First-principles data

polar orthorhombic (Pca21) HfO2 with Si on 6.25% of the cation sites ((001) film at -2% biaxial strain, one quasi-random Hf30Si2O64 cell, single domain, axis 1 the long one and 3 along the polarization as counted from fluorite) was studied in r²SCAN+rVV10 (remark: not checked against measurements), where its stiffness coefficient C44 equals 94 GPa, its stiffness coefficient C55 equals 81 GPa and its stiffness coefficient C66 equals 132 GPa.
Interstitial Fe in zinc-blende SiGe (F-43m) (an ordered alloy, charge +1, spin 3/2, about C3v symmetry, nucleus: Ge with 4 Si at 2.40 to 2.44 Å and 1 Fe at 2.84 Å, 2.84 Å from the atom with the most spin, mean of 3 alike) was studied in DD-PBE0 on HSE06 geometries, where its Voronoi spin population of the atom equals -0.013 electrons.
The reaction Hf(NMe2)4 → Hf(NMe2)3* + NMe2* (Hf(NMe2)4 = tetrakis(dimethylamido)hafnium) at a full inhibitor layer of acetylacetone (enol) (bound by Hacac → C5H7O2* + ½ H2; 2.5 per nm²), less one molecule per cell, on Ru(0001) (clean surface) (surface cell area 1.57 nm², p = 10 Pa) was studied in transition-state theory on r²SCAN+rVV10 (remark: not checked against measurements; from a constrained structure, not a true saddle; the inhibitors move aside, over an unknown barrier; with estimated vibrations), where its log10 of the forward prefactor in s⁻¹ at 250 °C, with the adsorbed state as the initial state equals 8.6 and its log k (base 10, k in s⁻¹) for the surface reaction from the adsorbed state at 250 °C equals -5.4.
Within RPBE//rev-vdW-DF2, the reaction Mo(CH2CHCH2)Cp(CO)2* + O* → Mo(cyclo[CCHCHCHCH])(CH2CHCH2)(CO)2* + OH* on Mo(111) (remark: a lower minimum lies just before the saddle) is found to have an activation energy relative to the separately adsorbed reactants of 0.18 eV.
Within ωB97M-V//PBE0-D3(BJ), the gas-phase reaction HfMe4 + H2S → HfMe3(SH) + CH4 (remark: not checked against measurements; a structure keeps a stray imaginary mode) is found to have a reaction enthalpy change, ΔH_rxn (298 K) of -137.9 kJ mol⁻¹, a ΔG_rxn at 298 K and 1 bar of -141 kJ mol⁻¹, a ΔG_rxn at 500 K and 1 bar of -142 kJ mol⁻¹ and a ΔG_rxn at 700 K and 1 bar of -142 kJ mol⁻¹.
vacant O site near the boundary between non-crystalline SiO₂ and non-crystalline InGaZnO₄ (model 2) (z = 0.5 Å into a-InGaZnO₄ (z = 0 at interface 2), bonding neighbors: 2 In, 1 Si) was studied in hybrid DFT (HSE06) (remark: one site in one model; one charge is only metastable; the glass itself may hold the carrier; the defect moves or rebonds away from this site; not converged with the cell's size; a lower structure may be missing; this method missed its lab check; includes rebonding), where its mass-weighted atomic displacement on charge capture or emission, ΔQ (+2/0) equals 28.9 amu^½ Å.
Within transition-state theory on r²SCAN+rVV10, the reaction iPrOH → C3H7O* + H* (by C-H scission, on the surface's metal atoms; iPrOH = isopropanol) on bare TiN(100) (1.16 nm² cell, gas at 10 Pa) (remark: this method missed its lab check on sticking probabilities; with estimated vibrations) is found to have a decadic logarithm of the reverse reaction rate constant, k in s⁻¹, at 250 °C of 1.3 and a log10 of the reaction probability per surface collision at 250 °C of -11.8.
Within hybrid DFT (HSE06), the chlorine-on-oxygen substitutional defect in InGaZnO₄ (amorphous, low density, 5.53 g/cm³) (O site originally coordinated by four In atoms at 2.14, 2.18, 2.25 and 2.26 Å) (remark: a learned potential made the glass; not checked against measurements; one site in one model; the ion has left its site, so it's more like an interstitial near a neutral vacancy; in a larger cell the conduction band may take its electrons) is found to have an E_CBM - E(+/-) of -0.39 eV.
A C atom (in C5H3F6O2; bonded to 2 C and O) of reacted hexafluoroacetylacetone (enol) (turned into C5H3F6O2 (with H from the slab, on Si)) on hydrogen-passivated Si(100)-2×1 surface with a single H on every dimer atom (θ = 0.85 nm⁻²) was studied in r²SCAN+rVV10 (remark: other products may be lower), where its shortest C–C bond length equals 1.34 Å, its maximum C–C bond length equals 1.51 Å, its C–O bond length equals 1.34 Å and its height relative to the topmost heavy atom of the surface before adsorption equals 3.6 Å.
Within scalar-relativistic r²SCAN, an isolated neutral Nb–Cs atom pair (μ < 0 if Cs is δ−, lowest-energy electronic solution found) is found to have a dipole moment at a separation of 0.35 Å of -3.95 D, a dipole moment at a separation of 0.4 Å of -4.63 D, a dipole moment at a separation of 0.45 Å of -3.39 D, a dipole moment at a separation of 0.5 Å of -2.77 D, a dipole moment at a separation of 0.6 Å of -2.36 D and a dipole moment at a separation of 0.7 Å of -0.36 D.
Within DFT (r2SCAN), a Ga atom (bonded to 4 O; 2.45 Å from the defect) at interstitial H (charge +1; as a hydroxyl; nearest metals In at 2.4 Å, Ga at 2.5 Å, Ga at 2.6 Å, Ga at 2.8 Å and Ga at 3.0 Å) in amorphous In-Ga-Zn oxide (In:Ga:Zn = 1:4:1) (remark: such values missed their lab check; a learned potential made the glass) is found to have a ⁷¹Ga quadrupolar coupling constant C_Q of -10.7 MHz and an EFG asymmetry parameter η of 0.28.
Within r²SCAN+rVV10 on r²SCAN geometries, one In interstitial in porous carbon-doped oxide (SiCOH) with a methyl-to-Si ratio of 2/3 (EF = E_CBM − Eg/2) (remark: not checked against measurements; the glass is a bond-switching model) is found to have a charge state with the lowest formation energy of 1 e.
A neutral Pt vacancy in Pt (Fm-3m) was studied in DFT (r2SCAN) (remark: not checked against measurements; run without spin, though r2SCAN would give the crystal moments), where its defect formation energy equals 0.6 eV. When Pt (Fm-3m) is measured, the vacancy formation energy is 30 kcal/mol (average of experimental values).
Within r²SCAN + Landauer transport, the L12 Al₃Sc Σ5 (210)[001] symmetric tilt boundary with Co replacing Sc (2.68 solutes per nm² of boundary) (remark: this method missed its lab check on pure metals' clean boundaries; may not be converged) is found to have a change in specific resistance relative to the clean grain boundary of 1.01 fΩ m², a specific resistance (resistance × area) of 2.54 fΩ m², a R̄ of 59.4 % and a G/A (Landauer) of 0.2336 ×10¹⁵ S/m².
SiCl2 adsorbed on Cu(111) was studied in RPBE//rev-vdW-DF2 (remark: the same calculation in rev-vdW-DF2 missed its lab check on binding energies), where its adsorption free energy in the harmonic approximation at 200 °C and 10 Pa equals 0.05 eV, its adsorption free energy in the harmonic approximation at 300 °C and 10 Pa equals 0.30 eV and its adsorption free energy in the harmonic approximation at 400 °C and 10 Pa equals 0.54 eV.
P on N's site next to a vacancy of N in wurtzite GaN (P63mc) (charge +3, atom: Ga with 2 N at 1.85 Å and 1 P at 2.17 Å, 2.2 Å from the defect) was studied in HSE06 ΔSCF on r²SCAN geometries (remark: such values missed their lab check, which had only other elements), where its ΔEB(Ga 2p) relative to the perfect crystal equals 1.85 eV.